## bare Ru(0001), reaction RuO4 → RuO4* (between the inhibitors) at a full inhibitor layer of butanoic acid (bound by nPrCOOH → C4H7O2* + ½ H2; 6.3 per nm²), less one molecule per cell,, 1.57 nm² cell
optB88-vdW//r²SCAN+rVV10 results
remark: not checked against measurements; the adsorbed precursor is ionized, so this holds only at about one per cell; the inhibitors move aside, over an unknown barrier; the top may be a constrained point on the way into the layer
transition-state energy relative to the adsorbed state: 0.79 eV

## clean TiN(100), full inhibitor layer of CF3C2H4SH (bound by CF3C2H4SH → C3H4SF3* + ½ H2), 5.6 molecules per nm² in a 1.78 nm² surface cell
r²SCAN+rVV10 results
remark: its electronic state is in doubt; the full layer is bonded otherwise than a lone molecule
electron work function: 5.85 eV

## H/Si₀.₅Ge₀.₅(100)-(2×1) (two H per dimer, one on each atom), reaction Ge-H* + GeCl4 → Ge-Cl* + GeHCl3, 1.22 nm² periodic slab, gas held at 10 Pa
transition-state theory on optB88-vdW//r²SCAN+rVV10 results
remark: r2SCAN+rVV10 missed its lab check on sticking probabilities; a lower path may exist; one random arrangement of the alloy
Arrhenius activation energy of the surface reaction starting from the adsorbed state at 250 °C: 0.94 eV
log10 of the rate constant from the adsorbed state in s⁻¹ at 250 °C: 3.4
log10 of the reverse rate constant in s⁻¹ at 250 °C: 0.5
log10 γ (γ = reaction probability per collision) at 250 °C: -9.0

## amorphous HfO₂ film surface with an areal OH density of 6.7/nm², reaction Mo(NMe2)4 → Mo(NMe2)3* + NMe2* (Mo(NMe2)4 = tetrakis(dimethylamido)molybdenum), supercell area of 1.19 nm²
r²SCAN+rVV10 results
remark: a structure isn't fully relaxed; crowded by its periodic images; one patch of a glass that a learned potential made; other bonds change too
dTS(Mo–O) of the bond formed in the reaction: 2.06 Å
dTS(N–Hf) of the bond formed in the reaction: 2.17 Å
Mo–N separation at the saddle point for the bond that breaks: 2.86 Å
minimum possible magnitude of the transition state's imaginary frequency: 54 cm^-1

## W (110), bare, WF6 adsorbed on a full inhibitor layer of bis(dimethylamino)dimethylsilane (bound by SiMe2(NMe2)2 → SiC4H12N* + C2H6N*; 1.3 per nm²), less one molecule per cell,, supercell area of 1.48 nm²
r²SCAN+rVV10 results
closest F···W contact, F of the molecule to W of the surface: 2.07 Å
min. d(W···W) between adsorbate and surface: 2.57 Å
height of the precursor W atom above the topmost heavy atom of the undisturbed layer: -1.4 Å
net molecular charge in the adsorbed state (Bader partitioning): -1.89 e

## dried amorphous SiO2, with strained, exposed Si and 1.4 free OH per nm², HfCl4 adsorbed, 1.45 nm² cell
r²SCAN+rVV10 results
remark: one patch of a glass that a learned potential made; the slab has a lower form
harmonic adsorption entropy at 250 °C and 1 bar: -177 J/(mol K)

## a-Si₃N₄ with 4.3 NH₂/nm² and 4.3 NH/nm², reaction N-H* + Ir(acac)3 → N-Ir(acac)2* + Hacac (Ir(acac)3 = tris(acetylacetonato)iridium), supercell area of 2.33 nm²
r²SCAN+rVV10 results
remark: its edge-sharing tetrahedra may be unusually reactive; one patch of a glass that a learned potential made; the slab has a lower form
Ir–N bond length of the newly formed bond in the product: 1.92 Å

## amorphous MoO3 with 4.1 OH per nm² (a model of molybdenum's native oxide), reaction Ru(tmm)(CO)3 → Ru(tmm)(CO)2* + CO (Ru(tmm)(CO)3 = tricarbonyl(trimethylenemethane)ruthenium) at a full inhibitor layer of butylphosphonic acid (bound by BuPO3H2 + OH* → PC4H10O3* + H2O; 3.4 per nm²), less one molecule per cell,, 1.46 nm² cell
rev-vdW-DF2//r²SCAN+rVV10 results
remark: not checked against measurements; a structure isn't fully relaxed; one patch of a glass that a learned potential made; the reference layer relaxed to a lower form
ΔEr for non-interacting reactants going to non-interacting products: 1.70 eV

## Cu (111), bare, tetrakis(dimethylamido)hafnium adsorbed on a full inhibitor layer of 1,3-diisopropylimidazol-2-ylidene (bound by IiPr → IiPr*; 1.3 per nm²), supercell area of 1.48 nm²
optB88-vdW//r²SCAN+rVV10 results
remark: not checked against measurements
molecular ΔE_ads (negative for binding): -1.14 eV

## amorphous Al2O3 with 7.2 OH per nm², reaction MoF6 → MoF5* + F* at a full inhibitor layer of butylphosphonic acid (bound by BuPO3H2 + OH* → PC4H10O3* + H2O; 5.4 per nm²), 1.11 nm² cell, gas at 10 Pa
transition-state theory on r²SCAN+rVV10 results
remark: not checked against measurements; from a constrained structure, not a true saddle; one patch of a glass that a learned potential made; the reference layer relaxed to a lower form; the slab has a lower form; with estimated vibrations
log10 of the rate constant from the adsorbed state in s⁻¹ at 400 °C: -29.7